DFT results

Within DFT (PBEsol), tetragonal MgHg₂MnTe₄ in P4̄m2 (remark: not the ground state) is found to have a transverse speed of sound in a polycrystal of 1.407 km/s and an elastic Debye temperature of 147.1 K.
Ga4AlAsP4 in R3m was studied in DFT (PBEsol), where its transverse speed of sound in a polycrystal equals 3.489 km/s and its elastic Debye temperature equals 420.1 K.